Calculated properties

Within ωB97M-V/SMD//B3LYP-D4 with no outer waters, the aqueous conversion of [InCl4(H2O)2]⁻ (distorted octahedral, singlet) to [InCl4(H2O)]⁻ (trigonal bipyramidal, singlet) (stoichiometry completed with H₂O(l)) (remark: not checked against measurements) is found to have a ΔG°(25 °C) of -2.1 kJ/mol. the aqueous conversion of [MoO2(C2H4NO2)(OH)(H2O)] (distorted octahedral, singlet, ligand bound by 1 amine N and 1 carboxyl O) to [MoO2(C2H4NO2)(OH)] (trigonal bipyramidal, singlet, ligand bound by 1 amine N and 1 carboxyl O) (balanced by liquid water; ligand, in any protonation state: glycinate) was studied in r2SCAN-D4/SMD//B3LYP-D4 with no outer waters (remark: not checked against measurements), where its ΔG°(25 °C) equals 4.0 kJ/mol. the aqueous conversion of [Cu(C2H8N2)(H2O)]⁺ (T-shaped, singlet, ligand bound by 2 amine N) to [Cu(C2H8N2)(H2O)2]⁺ (tetrahedral, singlet, ligand bound by 2 amine N) (balanced by liquid water; ligand, in any protonation state: ethylenediamine) was studied in ωB97M-V/SMD//B3LYP-D4 with 12 explicit outer waters and a learned potential's vibrations (remark: not checked against measurements; unsure by about 10 kJ/mol), where its ΔG°(25 °C) equals 2.0 kJ/mol. the aqueous conversion of [Mn(C2H6O7P2)(H2O)4] (octahedral, sextet, ligand bound by 2 phosphoryl O, protonated at alcohol O and phosphoryl O ×2) to [Mn(C2H6O7P2)(H2O)3] (trigonal bipyramidal, sextet, ligand bound by 2 phosphoryl O, protonated at alcohol O and phosphoryl O ×2) (balanced by liquid water; ligand, in any protonation state: 1-hydroxyethane-1,1-diphosphonate) was studied in ωB97M-V/SMD//B3LYP-D4 with no outer waters (remark: not checked against measurements), where its ΔG°(25 °C) equals 12.5 kJ/mol. Within LC-ωPBE-D3(BJ)/SMD//B3LYP-D4 with no outer waters, the aqueous conversion of [La(NH3)(OH)(H2O)7]²⁺ (tricapped trigonal prismatic, singlet) to [La(NH3)(OH)(H2O)5]²⁺ (pentagonal bipyramidal, singlet) (stoichiometry completed with H₂O(l)) (remark: not checked against measurements) is found to have a ΔG°(25 °C) of -16.6 kJ/mol. the aqueous conversion of [Ce(H3SiO4)(OH)(H2O)6]⁺ (square antiprismatic, doublet, ligand bound by 1 O, protonated at O ×3) to [Ce(H3SiO4)(OH)(H2O)5]⁺ (capped trigonal prismatic, doublet, ligand bound by 1 O, protonated at O ×3) (balanced by liquid water; ligand, in any protonation state: silicate) was studied in r2SCAN-D4/SMD//B3LYP-D4 with no outer waters (remark: not checked against measurements; Ce's f orbital was held fixed, which can move it by several kJ/mol), where its ΔG°(25 °C) equals 9.3 kJ/mol. the aqueous conversion of [Hf(C2O4)(OH)2(H2O)3] (pentagonal bipyramidal, singlet, ligand bound by 2 carboxyl O) to [Hf(C2O4)(OH)2(H2O)4] (dodecahedral, singlet, ligand bound by 2 carboxyl O) (balanced by liquid water; ligand, in any protonation state: oxalate) was studied in PBE0-D3(BJ)/SMD//B3LYP-D4 with no outer waters (remark: not checked against measurements), where its ΔG°(25 °C) equals 36.1 kJ/mol. the aqueous conversion of [MoO(H2O)5]²⁺ (distorted octahedral, singlet) to [Mo(OH)2(H2O)4]²⁺ (octahedral, triplet) (balanced by liquid water) was studied in PBE0-D3(BJ)/SMD//B3LYP-D4 with no outer waters (remark: not checked against measurements), where its ΔG°(25 °C) equals 6.1 kJ/mol. Within LC-ωPBE-D3(BJ)/SMD//B3LYP-D4 with no outer waters, the aqueous conversion of [Ge(C3H2O4)2(H2O)2] (octahedral, singlet, ligand bound by 4 carboxyl O) to [Ge(C3H3O4)2(OH)2(H2O)] (trigonal bipyramidal, singlet, ligand bound by 2 carboxyl O, protonated at carboxyl O ×2) (balanced by liquid water; ligand, in any protonation state: malonate) (remark: not checked against measurements) is found to have a ΔG°(25 °C) of 24.0 kJ/mol. Within PBE0-D3(BJ)/SMD//B3LYP-D4 with no outer waters, the aqueous conversion of [In(C3H5NO2S)(H2O)4]⁺ (distorted octahedral, singlet, ligand bound by 1 amine N and 1 thiol S) to [In(C3H5NO2S)(H2O)3]⁺ (octahedral, singlet, ligand bound by 1 amine N, 1 carboxyl O and 1 thiol S) (balanced by liquid water; ligand, in any protonation state: L-cysteinate) (remark: not checked against measurements) is found to have a ΔG°(25 °C) of -10.1 kJ/mol. the aqueous conversion of [Ti(CH3O3S)(OH)3(H2O)2] (distorted octahedral, singlet, ligand bound by 1 sulfuryl O) to [Ti(CH3O3S)(OH)3(H2O)] (trigonal bipyramidal, singlet, ligand bound by 1 sulfuryl O) (balanced by liquid water; ligand, in any protonation state: methanesulfonate) was studied in LC-ωPBE-D3(BJ)/SMD//B3LYP-D4 with no outer waters (remark: not checked against measurements), where its ΔG°(25 °C) equals 9.8 kJ/mol. Within LC-ωPBE-D3(BJ)/SMD//B3LYP-D4 with no outer waters, the aqueous conversion of [In(C2F3O2)(H2O)5]²⁺ (octahedral, singlet, ligand bound by 1 carboxyl O) to [In(C2F3O2)(H2O)6]²⁺ (pentagonal bipyramidal, singlet, ligand bound by 1 carboxyl O) (balanced by liquid water; ligand, in any protonation state: trifluoroacetate) (remark: not checked against measurements) is found to have a ΔG°(25 °C) of 25.1 kJ/mol. Within ωB97M-V/SMD//B3LYP-D4 with no outer waters, the aqueous conversion of [TaF(OH)4(H2O)] (octahedral, singlet) to [TaOF(OH)2(H2O)2] (octahedral, singlet) (stoichiometry completed with H₂O(l)) (remark: not checked against measurements) is found to have a ΔG°(25 °C) of 6.8 kJ/mol. Within ωB97M-V/SMD//B3LYP-D4 with no outer waters, the aqueous conversion of [In(C2H4NO2)(H2O)4]²⁺ (octahedral, singlet, ligand bound by 1 amine N and 1 carboxyl O) to [In(C2H4NO2)(H2O)5]²⁺ (capped trigonal prismatic, singlet, ligand bound by 1 amine N and 1 carboxyl O) (balanced by liquid water; ligand, in any protonation state: glycinate) (remark: not checked against measurements) is found to have a ΔG°(25 °C) of 15.8 kJ/mol. Within ωB97M-V/SMD//B3LYP-D4 with 12 explicit outer waters and a learned potential's vibrations, the aqueous conversion of [Cu(C2O4)(H2O)4] (octahedral, doublet, ligand bound by 2 carboxyl O) to [Cu(C2O4)(H2O)3] (square pyramidal, doublet, ligand bound by 2 carboxyl O) (balanced by liquid water; ligand, in any protonation state: oxalate) (remark: not checked against measurements; unsure by about 10 kJ/mol) is found to have a ΔG°(25 °C) of 3.0 kJ/mol. Within PBE0-D3(BJ)/SMD//B3LYP-D4 with no outer waters, the aqueous conversion of [Zn(H2PO4)2(H2O)3] (trigonal bipyramidal, singlet, ligand bound by 2 phosphoryl O, protonated at phosphoryl O ×4) to [Zn(H2PO4)2(H2O)4] (octahedral, singlet, ligand bound by 2 phosphoryl O, protonated at phosphoryl O ×4) (balanced by liquid water; ligand, in any protonation state: phosphate) (remark: not checked against measurements) is found to have a ΔG°(25 °C) of 8.3 kJ/mol. Within r2SCAN-D4/SMD//B3LYP-D4 with no outer waters, the aqueous conversion of [Ce(C2H4O2)(OH)(H2O)7]³⁺ (capped square antiprismatic, singlet, ligand bound by 1 carboxyl O, protonated at carboxyl O) to [Ce(C2H3O2)(H2O)8]³⁺ (capped square antiprismatic, singlet, ligand bound by 1 carboxyl O) (balanced by liquid water; ligand, in any protonation state: acetate) (remark: not checked against measurements) is found to have a ΔG°(25 °C) of -8.4 kJ/mol. the aqueous conversion of [Mn(C6H4N3)(H2O)5]⁺ (octahedral, sextet, ligand bound by 1 ring N) to [Mn(C6H4N3)(H2O)4]⁺ (trigonal bipyramidal, sextet, ligand bound by 1 ring N) (balanced by liquid water; ligand, in any protonation state: benzotriazole) was studied in PBE0-D3(BJ)/SMD//B3LYP-D4 with no outer waters (remark: not checked against measurements; a structure keeps a stray imaginary mode), where its ΔG°(25 °C) equals 9.2 kJ/mol. Within LC-ωPBE-D3(BJ)/SMD//B3LYP-D4 with no outer waters, the aqueous conversion of [Ca(C5H7O2)(H2O)5]⁺ (pentagonal bipyramidal, singlet, ligand bound by 2 carbonyl O) to [Ca(C5H7O2)(H2O)4]⁺ (octahedral, singlet, ligand bound by 2 carbonyl O) (balanced by liquid water; ligand, in any protonation state: acetylacetonate) (remark: not checked against measurements) is found to have a ΔG°(25 °C) of 1.8 kJ/mol. the aqueous conversion of [Zn(C4H4O4)(H2O)5] (octahedral, singlet, ligand bound by 1 carboxyl O) to [Zn(C4H4O4)(H2O)4] (octahedral, singlet, ligand bound by 2 carboxyl O) (balanced by liquid water; ligand, in any protonation state: succinate) was studied in ωB97M-V/SMD//B3LYP-D4 with no outer waters (remark: not checked against measurements), where its ΔG°(25 °C) equals -3.5 kJ/mol. the aqueous conversion of [Cu(C2H5O7P2)(H2O)4]⁻ (distorted square pyramidal, doublet, ligand bound by 1 phosphoryl O, protonated at alcohol O and phosphoryl O) to [Cu(C2H5O7P2)(H2O)3]⁻ (trigonal bipyramidal, doublet, ligand bound by 2 phosphoryl O, protonated at alcohol O and phosphoryl O) (balanced by liquid water; ligand, in any protonation state: 1-hydroxyethane-1,1-diphosphonate) was studied in r2SCAN-D4/SMD//B3LYP-D4 with no outer waters (remark: not checked against measurements), where its ΔG°(25 °C) equals -9.1 kJ/mol. the aqueous conversion of [VCl(H2O)5]²⁺ (octahedral, triplet) to [VCl(H2O)6]²⁺ (capped trigonal prismatic, triplet) (stoichiometry completed with H₂O(l)) was studied in ωB97M-V/SMD//B3LYP-D4 with no outer waters (remark: not checked against measurements), where its ΔG°(25 °C) equals 38.6 kJ/mol. Within LC-ωPBE-D3(BJ)/SMD//B3LYP-D4 with no outer waters, the aqueous conversion of [Cu(C3H4N2)(OH)(H2O)3]⁺ (square pyramidal, doublet, ligand bound by 1 ring N, protonated at ring N) to [Cu(C3H4N2)(OH)(H2O)4]⁺ (octahedral, doublet, ligand bound by 1 ring N, protonated at ring N) (balanced by liquid water; ligand, in any protonation state: imidazole) (remark: not checked against measurements) is found to have a ΔG°(25 °C) of 11.7 kJ/mol. Within ωB97M-V/SMD//B3LYP-D4 with no outer waters, the aqueous conversion of [Fe(C6H4NO2)(H2O)4]²⁺ (octahedral, sextet, ligand bound by 1 carboxyl O and 1 ring N) to [Fe(C6H5NO2)(OH)(H2O)4]²⁺ (octahedral, sextet, ligand bound by 1 carboxyl O, protonated at ring N) (balanced by liquid water; ligand, in any protonation state: picolinate) (remark: not checked against measurements) is found to have a ΔG°(25 °C) of 7.4 kJ/mol.